crystal & space group & functional & result \\
\hline
CrLi₂P₂O₇ & P2₁ & r²SCAN+U & formation energy -2.48 eV/atom \\
Ca2Au7Ga & P-4m2 & r²SCAN & computed Eg^SOC 0.00 eV \\
YSr₂LiTe₄ & P2/m & r²SCAN+rVV10 & electron DOS mass mde 0.63 m_e; conduction band effective density of states Nc at 300 K 1.2e+19 per cm³; energy separation to the next conduction band 1.47 eV; mh* 0.73 m_e; DOS effective mass m*_DOS (holes) 0.97 m_e; VB effective density of states at 300 K 2.4e+19 per cm³ \\
Sc₅PSe₄ & I4/m & r²SCAN & C11 158 GPa; C12 46.8 GPa; C13 34.0 GPa; C33 213 GPa; C44 40.1 GPa; C66 44.3 GPa \\
Rb3Tl(SeO4)2 & P-3m1 & r²SCAN & me* 0.58 m_e \\
Al₂ZnV & P4/mmm & r²SCAN & mean Bader charge on vanadium atoms 0.38 e; mean Bader charge on zinc atoms -0.97 e; mean Bader charge on aluminum atoms 0.30 e \\
GaBiTeO₆ & P3̄1c & r²SCAN shifted to the HSE06 gap & long-wavelength limit of the optical refractive index n∞ 2.09; optical permittivity ε_opt 4.39; 589 nm refractive index 2.16; long-wavelength refractive-index anisotropy 0.006; birefringence value (Δn) at λ = 589 nm 0.010; Vd 24 \\
Gd₃S₄ & I4̄3d & r²SCAN & density of states at the Fermi energy 0.84 per eV per atom \\
SnY₄Se₂S & Imma & r²SCAN+rVV10 & computed E_gap 0.00 eV \\
Sn₃Sc₅ & I4/mcm & r²SCAN & density of states at the Fermi energy 0.52 per eV per atom \\
IrLaCa₂O₆ & P2₁/c & HSE06 & computed minimum direct band gap 1.47 eV \\
GaCoLa & P2₁/c & r²SCAN & formation energy -0.39 eV/atom \\
Ta4ZnC2As & P-6m2 & r²SCAN & ε2 at 3 eV excluding the intraband (Drude) term 16; ε2 at 5 eV excluding the intraband (Drude) term 10 \\
Au7Zn2Ga2 & Imm2 & r²SCAN & mean Bader charge on gold atoms -0.39 e; mean Bader charge on zinc atoms 0.64 e; mean Bader charge on gallium atoms 0.71 e \\
Rh₄BaB & P6/mmm & r²SCAN & plasma energy ħω_p 3.20 eV; root-mean-square Fermi velocity 2.72 ×10⁵ m/s; ρ0λ product 14.6 ×10⁻¹⁶ Ω m²; minimum plasma frequency 3.08 eV; maximum plasma energy ħω_p 3.42 eV; resistivity × MFP along the best axis 12.5 ×10⁻¹⁶ Ω m² \\
Zr3CoN & Cmcm & r²SCAN & formation energy -0.96 eV/atom \\